At the r2SCAN+rVV10 level, tetragonal CsGa$_{3}$F$_{8}$ in No. 129 shows a ρ of 4.63 g/cc, a decomposition energy ΔE$_{d}$ (compound minus competing phases) of 42 meV atom⁻¹ and an E$_{coh}$ per atom of 4.22 eV/atom.
According to DFT (r2SCAN), orthorhombic LaYbNiN in No. 63 has a ρ of 8.47 g/cc, a decomposition energy ΔE$_{d}$ (compound minus competing phases) of 28 meV atom⁻¹, an E$_{coh}$ per atom of 4.75 eV/atom and a N(E$_{F}$) of 0.88 per eV per atom.